Q: What does harmonic transition-state theory on optB88-vdW//rev-vdW-DF2 give for the reaction Al(C$_2$H$_5$)$_2$* → Al(C$_2$H$_5$)* + C$_2$H$_5$* on Al/Cu-terminated θ-CuAl$_2$(101) (remark: the same calculation in rev-vdW-DF2 missed its lab check on barriers)?
A: The log10 of the forward rate constant in s⁻¹ (200 °C) is 7.0, the log10 of the forward rate constant in s⁻¹ (300 °C) is 7.9, the log10 of the forward rate constant in s⁻¹ (400 °C) is 8.5 and the log10 of the backward rate constant in s⁻¹ (300 °C, per site at unit coverages) is 7.8.

Q: What does r2SCAN give for an O atom (bonded to 2 Ga and 1 Zn; 3.85 Å from the defect) at an O vacancy with one H 4.3 Å away (charge -1; as H on metal; the missing O was bonded to 2 In and 2 Zn; the metals nearest to the vacant site are In at 1.7 Å, Zn at 1.9 Å, Zn at 2.0 Å, Zn at 2.6 Å and Zn at 3.3 Å) in amorphous In-Ga-Zn oxide (In:Ga:Zn = 1:1:2) (remark: such values missed their lab check; a learned potential made the glass; it may ionize in a larger cell; metals trap two of the electrons, and in HSE06 such forms are almost never as stable as charge +1; includes a lasting rearrangement of the glass)?
A: The quadrupole coupling C_Q of ¹⁷O is -4.27 MHz and the field-gradient asymmetry η is 0.52.